Simulation summary

4H-SiC, In-for-Si substitution (In_Si), Si_h site, net magnetic moment 1 μB when the charge is 0 and 0 μB when it is -1 by r²SCAN -> ΔQ (0/-1) 0.33 amu^½ Å, largest atom displacement on changing charge state, 0/-1 0.02 Å